With r2SCAN with HSE06 band edges, we obtain for potassium at an interstitial site in FeSi-type RuSi (remark: an unsure finite-size correction; the carriers may be the host's own; a lower state may be missing; the guest may have taken a host atom's site; spin-orbit coupling matters here, and is left out; this method missed its lab check) a (+1/0) donor level above the valence band of 0.41 eV and a (+1/0) donor level below the conduction band of 0.33 eV.

With harmonic transition-state theory on rev-vdW-DF2, we obtain for the dissociation of adsorbed N$_{2}$O into adsorbed N$_{2}$ and O on CO-precovered Mo(110) (10.7 CO per nm²) (surface cell area 1.12 nm²) (remark: this method missed its lab check on clean surfaces' barriers; the layer rearranges into a higher form than its reference, and a lower one may exist) a log10(k$_{rev}$/s⁻¹) at 300 °C, per site at unit coverages of -11.4.

Calculations on the gas-phase dissociation CoCp(CO)(OH2)⁻ (in loosely held pieces) → CoCp(CO)⁻ + H2O with ωB97M-V//ωB97X-D3(BJ) (remark: not checked against measurements; spin-contaminated) yield a fragmentation energy at 0 K of 0.43 eV.

Calculations on BeTe (space group No. 216) (under uniaxial tension along [100], all other stress components relaxed) with r2SCAN (remark: past the first instability in r2SCAN) yield a volumetric strain at a tensile strain of 45% of 36.0 %, a volumetric strain at a tensile strain of 47.5% of 38.2 %, a volumetric strain at a tensile strain of 50% of 40.6 % and a volumetric strain at a tensile strain of 52.5% of 41.4 %.